First-principles data

Calculations on the (110) surface of NaBaHgBi (space group F-43m) (8.5 Å film) with PBEsol yield an ionization energy of 3.35 eV.
Calculations on the (101) surface of Nb4WSi3 (space group I4/mcm) (11.2 Å film) with HSE06 yield a work function of 4.01 eV.